formula	space group	method	result
rhombohedral Ra2P	R-3m, rhombohedral	r2SCAN+D4	exfoliation energy 31.4 meV/Å²; exfoliation energy without the dispersion term 28.3 meV/Å²
trigonal Nb3HC2O	P-3m1, trigonal	r2SCAN	magnetic moment 0.00 μB/atom
cubic BiAs3O6	P4_332, cubic	r2SCAN	magnetic moment 0.00 μB/atom
orthorhombic Pd3Sn2Ge	Pnma, orthorhombic	r2SCAN	formation energy -0.47 eV/atom
cubic Zn3Ga6Al4Ge3P16	P-43n, cubic	r2SCAN+rVV10	shear modulus 55 GPa; Young's modulus 137 GPa
orthorhombic CaTiV2O7	Pnma, orthorhombic	r2SCAN+U	shear modulus 41 GPa; Young's modulus 99 GPa
Ta6Au3N2	C2/m	r2SCAN	density 16.68 g/cm³; energy above competing phases 69 meV/atom; cohesive energy 6.64 eV/atom; states at Fermi level 0.62 per eV per atom
hexagonal Be3Rh2I12	P622, hexagonal	HSE06	calculated least direct gap 2.40 eV; calculated band gap with spin-orbit coupling 2.26 eV
Nb9Ni11Sn11	C2	r2SCAN	magnetic moment 0.00 μB/atom
Tl2NbV5O16	P-1	r2SCAN	magnetic moment 0.00 μB/atom
rhombohedral CaPbAlNbO6	R3, rhombohedral	HSE06	calculated least direct gap 4.23 eV; calculated band gap with spin-orbit coupling 3.84 eV
FeIr2Be	Fm-3m	r2SCAN	shear modulus 129 GPa; Young's modulus 334 GPa